When the transformation of the [TaF(OH)₄(H₂O)] octahedron into the [TaF(OH)₄] trigonal bipyramid in water (spin multiplicity 1 for both) (balanced with H2O(l)) is calculated with r²SCAN-D4/SMD//B3LYP-D4 with no outer waters (remark: not checked against measurements), the standard Gibbs energy change (ΔG°, 25 °C) is 18.4 kJ/mol. When the hydrogen–fluorine complex (Hᵢ–F_{O}) in α-quartz SiO₂ (charge 0, C1 symmetry, local vibrational mode: the 3rd highest of 4, mainly a stretch of Si-F, in a phonon gap) is calculated with r2SCAN meta-GGA, the kinetic energy distribution (KED) fraction for the F atom in the defect is 0.46, the squared amplitude of the normalized mass-weighted eigenvector on a Si atom 1.58 Å from the defect F is 0.43 and the polar angle θ of the displacement relative to c (defect F) is 48 deg. We ran ωB97M-V//ωB97X-D3(BJ) on the reaction HfCl₂(OH)₂(g) + e⁻ → HfCl₂(OH)⁺(g) + OH(g) + 2e⁻ (remark: not checked against measurements) and found that its thermochemical threshold at 0 K is 13.08 eV. When the reaction RhCl(CO)* → Rh(CO)* + Cl* on Rh(211) is calculated with RPBE//rev-vdW-DF2 (remark: this method puts whole depositions too far uphill), the ΔE of reaction with adsorbates at infinite separation is -0.28 eV.